Calculated properties

We ran GGA-PBEsol on tetragonal Al₂CS (P4̄m2) and found that its volume per atom is 15.2 Å3/atom. When Ta2Sn2S7Se (P3m1) (-1.5% uniaxial strain along [11-20]) is calculated with r²SCAN+D3(BJ), the mean ε_trans is 0.365 %.